DFT results

Ge (Fd-3m), in biaxial tension in (110), equal strains in the plane, free along its normal; DFT (r2SCAN); energy relative to the unstrained crystal at 12% in-plane biaxial strain: 260.1 meV atom⁻¹; energy relative to the unstrained crystal at 14% in-plane biaxial strain: 334.6 meV atom⁻¹; energy relative to the unstrained crystal at 16% in-plane biaxial strain: 412.0 meV atom⁻¹; energy relative to the unstrained crystal at 18% in-plane biaxial strain: 489.9 meV atom⁻¹